* Sr2Mn2SnO8 [C2/m]: r2SCAN+U and HSE06 ε_∞ 4.23, ionic part of the relative permittivity 7.94, index of refraction 2.06, birefringence Δn 0.384, normal-incidence reflectivity from ε_∞ 0.120, electronic polarizability α_e 21.5 Å³ per formula unit
* MnPSe3 [R-3]: HSE06 ε_∞ 6.69, index of refraction 2.59, birefringence Δn 0.551, normal-incidence reflectivity from ε_∞ 0.196, electronic polarizability α_e 18.3 Å³ per formula unit
* orthorhombic TlCuHfSe3 [Cmcm]: r2SCAN ε_∞ 10.4, ionic part of the relative permittivity 34.4, index of refraction 3.23, birefringence Δn 0.478, normal-incidence reflectivity from ε_∞ 0.278, electronic polarizability α_e 26.0 Å³ per formula unit
* monoclinic BaMg3GeN4 [Cm]: r2SCAN ε_∞ 5.58, ionic part of the relative permittivity 10.4, index of refraction 2.36, birefringence Δn 0.052, normal-incidence reflectivity from ε_∞ 0.164, electronic polarizability α_e 17.7 Å³ per formula unit
* BiIn3S4 [Cc]: HSE06 ε_∞ 8.92, index of refraction 2.99, birefringence Δn 0.063, normal-incidence reflectivity from ε_∞ 0.248, electronic polarizability α_e 35.2 Å³ per formula unit
* orthorhombic Gd5Y3O12 [I2_12_12_1]: HSE06 ε_∞ 3.62, index of refraction 1.90, birefringence Δn 0.000, normal-incidence reflectivity from ε_∞ 0.097, electronic polarizability α_e 34.4 Å³ per formula unit
* wolframite-type GaTaO4 [P2/c]: HSE06 ε_∞ 4.36, index of refraction 2.09, birefringence Δn 0.098, normal-incidence reflectivity from ε_∞ 0.124, electronic polarizability α_e 8.02 Å³ per formula unit
* KDy2Cl7 [P21/c]: r2SCAN and r2SCAN+rVV10 ε_∞ 3.00, ionic part of the relative permittivity 4.00, index of refraction 1.73, birefringence Δn 0.090, normal-incidence reflectivity from ε_∞ 0.072, electronic polarizability α_e 25.4 Å³ per formula unit
* tetragonal Mg2HgCdSe4 [I-42m]: r2SCAN and r2SCAN+rVV10 ε_∞ 5.85, ionic part of the relative permittivity 4.24, index of refraction 2.42, birefringence Δn 0.040, normal-incidence reflectivity from ε_∞ 0.172, electronic polarizability α_e 32.2 Å³ per formula unit
* Rb2HfF6 [P-3m1]: HSE06 ε_∞ 2.08, index of refraction 1.44, birefringence Δn 0.015, normal-incidence reflectivity from ε_∞ 0.033, electronic polarizability α_e 9.75 Å³ per formula unit
* rhombohedral RhSiTe3 [R-3]: r2SCAN and r2SCAN+rVV10 ε_∞ 15.4, ionic part of the relative permittivity 0.61, index of refraction 3.93, birefringence Δn 0.925, normal-incidence reflectivity from ε_∞ 0.353, electronic polarizability α_e 26.1 Å³ per formula unit
* Li3SbS3 [Pna21]: r2SCAN ε_∞ 5.03, ionic part of the relative permittivity 6.48, index of refraction 2.24, birefringence Δn 0.195, normal-incidence reflectivity from ε_∞ 0.147, electronic polarizability α_e 18.9 Å³ per formula unit
* SnNb2O6 [R3m]: r2SCAN ε_∞ 5.49, ionic part of the relative permittivity 63.2, index of refraction 2.34, birefringence Δn 0.017, normal-incidence reflectivity from ε_∞ 0.161, electronic polarizability α_e 17.9 Å³ per formula unit
* GdNbO4 [C2/c]: HSE06 ε_∞ 4.30, index of refraction 2.07, birefringence Δn 0.103, normal-incidence reflectivity from ε_∞ 0.122, electronic polarizability α_e 9.53 Å³ per formula unit
* orthorhombic WO3 [Pbcm]: HSE06 ε_∞ 4.75, index of refraction 2.18, birefringence Δn 0.263, normal-incidence reflectivity from ε_∞ 0.138, electronic polarizability α_e 7.40 Å³ per formula unit; vs experimental value: WO3 (P21/c): electronic permittivity 5 (300 K), refractive index 2.3, size of the birefringence 0.42 (single crystal, 298 K, maximum birefringence, modified Chaulnes method)
* ilmenite-type AgSbO3: r2SCAN ε_∞ 4.41, ionic part of the relative permittivity 5.93, index of refraction 2.10, birefringence Δn 0.043, normal-incidence reflectivity from ε_∞ 0.126, electronic polarizability α_e 8.78 Å³ per formula unit
* tetragonal BaSrCu2S2F2 [P4mm]: HSE06 ε_∞ 4.61, index of refraction 2.15, birefringence Δn 0.285, normal-incidence reflectivity from ε_∞ 0.133, electronic polarizability α_e 18.6 Å³ per formula unit
* AgScP2S6 [P-31c]: r2SCAN and r2SCAN+rVV10 ε_∞ 6.14, ionic part of the relative permittivity 3.89, index of refraction 2.48, birefringence Δn 0.517, normal-incidence reflectivity from ε_∞ 0.181, electronic polarizability α_e 32.0 Å³ per formula unit
* chalcopyrite AgGaSe2: r2SCAN and r2SCAN+rVV10 ε_∞ 7.75, ionic part of the relative permittivity 2.69, index of refraction 2.78, birefringence Δn 0.030, normal-incidence reflectivity from ε_∞ 0.222, electronic polarizability α_e 16.2 Å³ per formula unit; vs experimental value: electronic permittivity 6.8 (chalcopyrite), refractive index 2.57 (chalcopyrite), size of the birefringence 0.033 (at 10600 nm)
* orthorhombic AlTaO4 [Pnc2]: HSE06 ε_∞ 4.11, index of refraction 2.03, birefringence Δn 0.082, normal-incidence reflectivity from ε_∞ 0.115, electronic polarizability α_e 7.37 Å³ per formula unit
* MnTe [F-43m]: HSE06 ε_∞ 6.10, index of refraction 2.47, birefringence Δn 0.000, normal-incidence reflectivity from ε_∞ 0.179, electronic polarizability α_e 9.27 Å³ per formula unit; vs experimental value: MnTe (P63/mmc): refractive index 3.26 (at 589 nm); MnTe (hexagonal, P63/mmc): electronic permittivity 11.5 (single crystal, 300 K, unpolarised light, Kramers-Kronig of IR reflectance)
* cubic Li3NbO4 [I-43m]: r2SCAN ε_∞ 3.70, ionic part of the relative permittivity 13.6, index of refraction 1.92, birefringence Δn 0.000, normal-incidence reflectivity from ε_∞ 0.100, electronic polarizability α_e 8.36 Å³ per formula unit
* MgPdO3 [R3c]: r2SCAN ε_∞ 10.7, ionic part of the relative permittivity 3.79, index of refraction 3.28, birefringence Δn 0.201, normal-incidence reflectivity from ε_∞ 0.283, electronic polarizability α_e 9.44 Å³ per formula unit
* monoclinic PdGeS3 [C2/m]: r2SCAN and r2SCAN+rVV10 ε_∞ 7.17, ionic part of the relative permittivity 1.03, index of refraction 2.68, birefringence Δn 0.710, normal-incidence reflectivity from ε_∞ 0.208, electronic polarizability α_e 17.2 Å³ per formula unit